Formula & Symmetry & Method & Reflectance at a wavelength of 450 nm [%] & Reflectance at a wavelength of 550 nm [%] & Reflectance at a wavelength of 633 nm [%] & Reflectance at a wavelength of 650 nm [%] \\
\hline
sodium lutetium copper phosphide (NaLuCu2P2) & P-3m1, No. 164 & r2SCAN & 36 & 47 & 44 & 43 \\
Y3NiPd2 & P4/mmm & r2SCAN & 37 & 47 & 55 & 57 \\